MACE-MPA-0+D3(BJ) (machine-learned potential) gives ordered Al0.5Ga0.5Sb0.25As0.75 [Cmm2] a bulk modulus K of 71 GPa.
PBEsol gives Ge1 N4 Sn2 [I-42d] a bulk modulus K of 106 GPa.
PBE predicts that Ge7C [P-43m] has a bulk modulus K of 72 GPa.
PBEsol predicts that ScInN2 [C2/m] has a bulk modulus K of 195 GPa.
MACE-MPA-0 (machine-learned potential) predicts that Ti2Mo5 [C2/m] has a bulk modulus K of 241 GPa.
PBE gives HfZrTi2S8 [P2] a bulk modulus K of 57 GPa.
MACE-MPA-0 (machine-learned potential) gives Al1 Ba1 O6 Pb1 Ta1 [F-43m] a bulk modulus K of 163 GPa.
r²SCAN predicts that molybdic oxide (MoO3) [Cmcm] has a bulk modulus K of 103 GPa.
PET-OMAD-S (machine-learned potential) gives ordered Zn0.875Cd0.125S0.5Se0.375Te0.125 [Pm] a bulk modulus K of 64 GPa.
PET-OMat-S (machine-learned potential) predicts that TiNiAl4 [Amm2] has a bulk modulus K of 111 GPa.
PBEsol predicts that ordered AlP0.75As0.25 [R3m] has a bulk modulus K of 83 GPa.
GFN1-xTB (tight binding) predicts that Co3 Ir1 Si4 [R3] has a bulk modulus K of 172 GPa.